Q: What does harmonic transition-state theory on RPBE//rev-vdW-DF2 give for the reaction Ru(Me-amd)2(CO)* → Ru(Me-amd)2* + CO* on Ru(10-11) (Me-amd: N,N'-dimethylacetamidinate)?
A: The log10(k<sub>f</sub>/s⁻¹) at 200 °C is 10.9, the log10(k<sub>f</sub>/s⁻¹) at 300 °C is 11.3, the log10(k<sub>f</sub>/s⁻¹) at 400 °C is 11.6 and the log₁₀(k_−1/s⁻¹), reverse step, per site with θ = 1 for each reacting adsorbate, T = 300 °C is 8.0.

Q: What does harmonic transition-state theory on r2SCAN+rVV10//rev-vdW-DF2 give for the loss of one F atom from adsorbed BF<sub>3</sub> to the Mo(110) surface, leaving BF<sub>2</sub>* and F* (remark: the same calculation in rev-vdW-DF2 missed its lab check on barriers)?
A: The log10(k<sub>f</sub>/s⁻¹) at 200 °C is 9.0, the log10(k<sub>f</sub>/s⁻¹) at 300 °C is 9.7, the log10(k<sub>f</sub>/s⁻¹) at 400 °C is 10.2, the log₁₀(k_−1/s⁻¹), reverse step, per site with θ = 1 for each reacting adsorbate, T = 300 °C is 9.4 and the log10 of the reactive sticking coefficient at 300 °C is 0.0.